MgCuP (space group P-62m, hexagonal)
functional: PBEsol
bulk modulus: 104 GPa

Na<sub>7</sub>CuGa<sub>8</sub>Si<sub>16</sub>O<sub>48</sub> (space group C2, monoclinic)
functional: r2SCAN
bulk modulus: 130 GPa

Mg<sub>3</sub>Ni(O<sub>2</sub>)<sub>4</sub> (space group R-3, rhombohedral)
functional: r²SCAN+U
bulk modulus: 152 GPa

Mn2Co8Ru10B (space group R-3m)
functional: r2SCAN
bulk modulus: 230 GPa

NaTa<sub>6</sub>C<sub>6</sub> (space group I4/mmm, tetragonal)
functional: r2SCAN
bulk modulus: 183 GPa

BiFeO<sub>4</sub> (space group Pmc2<sub>1</sub>, orthorhombic)
functional: r²SCAN+U
bulk modulus: 66 GPa

BeCdSn<sub>2</sub>P<sub>4</sub> (space group I-4, tetragonal)
functional: r2SCAN
bulk modulus: 72 GPa

CuAlSi2As4 (space group Pmn21)
functional: r2SCAN
bulk modulus: 81 GPa

BeGaAlGeN<sub>4</sub> (space group Pc, monoclinic)
functional: r2SCAN
bulk modulus: 205 GPa

KTa<sub>30</sub>W<sub>4</sub>Sb<sub>4</sub> (space group P4/mmm, tetragonal)
functional: r²SCAN+rVV10
bulk modulus: 104 GPa

Pb<sub>3</sub>Cd<sub>2</sub>S<sub>3</sub>F<sub>4</sub> (space group C2, monoclinic)
functional: r2SCAN
bulk modulus: 42 GPa

Pd<sub>11</sub>Ag<sub>24</sub>Sb (space group Cm, monoclinic)
functional: r2SCAN
bulk modulus: 122 GPa

Sc<sub>2</sub>InS<sub>4</sub> (space group Fd-3m, cubic)
functional: r2SCAN
bulk modulus: 58 GPa

KAlTeSe (space group Fmmm)
functional: r²SCAN+rVV10
bulk modulus: 26 GPa

Hf4V2O13 (space group C2/c)
functional: r2SCAN
bulk modulus: 179 GPa

Mg2TiB4 (space group R-3m)
functional: r2SCAN
bulk modulus: 138 GPa

Ca<sub>5</sub>Pb<sub>2</sub>O<sub>8</sub> (space group Immm, orthorhombic)
functional: r2SCAN
bulk modulus: 100 GPa

MoRhSi<sub>2</sub> (space group P2<sub>1</sub>, monoclinic)
functional: r2SCAN
bulk modulus: 203 GPa

AgZn<sub>3</sub>Pd(PO<sub>4</sub>)<sub>3</sub> (space group C2/c, monoclinic)
functional: r²SCAN+rVV10
bulk modulus: 144 GPa

Ca<sub>3</sub>Lu<sub>2</sub>Ge<sub>5</sub> (space group Cmcm, orthorhombic)
functional: r2SCAN
bulk modulus: 64 GPa

Li2MgHfZrN4 (space group P2/c)
functional: r2SCAN
bulk modulus: 164 GPa

YRuSi<sub>2</sub> (space group Cmcm, orthorhombic)
functional: r2SCAN
bulk modulus: 134 GPa

BaTm63 (space group Fm-3m)
functional: PBEsol
bulk modulus: 45 GPa

Rb<sub>2</sub>BaAu<sub>4</sub> (space group R-3m, rhombohedral)
functional: r2SCAN
bulk modulus: 12 GPa

Ti<sub>15</sub>W<sub>17</sub> (space group Fm-3m, cubic)
functional: r2SCAN
bulk modulus: 207 GPa

cubic perovskite KUO<sub>3</sub>
functional: r2SCAN
bulk modulus: 145 GPa

LaPd<sub>2</sub> (space group I4/mmm, tetragonal)
functional: r2SCAN
bulk modulus: 88 GPa

ThAl<sub>4</sub>C<sub>4</sub> (space group I4, tetragonal)
functional: r2SCAN
bulk modulus: 158 GPa

KRhP<sub>2</sub>O<sub>7</sub> (space group P2<sub>1</sub>/c, monoclinic)
functional: r²SCAN+rVV10
bulk modulus: 71 GPa

trigonal SrGe<sub>2</sub>
functional: r2SCAN
bulk modulus: 52 GPa

Bi2OS2 (space group P4/nmm)
functional: r²SCAN+D4
bulk modulus: 69 GPa

CsBeAlTe<sub>3</sub> (space group C2/c, monoclinic)
functional: r²SCAN+rVV10
bulk modulus: 29 GPa